[r²SCAN] radium lanthanum tantalum oxide Ra₂LaTaO₆ (C2/m): E_above_hull = 0.0 meV atom⁻¹, cohesive energy of the solid = 6.51 eV atom⁻¹, ρ = 8.60 g/cm3, formation enthalpy with spin-orbit coupling = -3.317 eV atom⁻¹